a mean-field microkinetic model on optB88-vdW//rev-vdW-DF2 (worse than guessing on published processes) predicts that thermal ALD of NiSi on Ni/Si-terminated NiSi(111) from Ni(PF3)4, then SiH2I2 (doses: 10 Pa for 2 s then 100 Pa for 10 s, with 5 s purges) (remark: this model missed its lab check; no growth of NiSi; that may be false, as this functional puts deposition too far uphill) has a net Ni growth per cycle (100 °C) of 0.00 atoms/nm², a net Si growth per cycle (100 °C) of 0.00 atoms/nm², a net Ni growth per cycle (200 °C) of 0.00 atoms/nm², a net Si growth per cycle (200 °C) of 0.00 atoms/nm², a net Ni growth per cycle (400 °C) of 0.00 atoms/nm² and a net Si growth per cycle (400 °C) of 0.0050 atoms/nm².